{"compound": "Ca6AgAl2", "space_group": "Immm, #71", "method": "DFT (r2SCAN)", "maximum ρλ over the transport axes [×10⁻¹⁶ Ω m²]": 42.7, "transport spin polarisation [%]": -18}
{"compound": "RuPd2Pt2", "space_group": "R-3m, #166", "method": "DFT (r2SCAN)", "maximum ρλ over the transport axes [×10⁻¹⁶ Ω m²]": 8.83}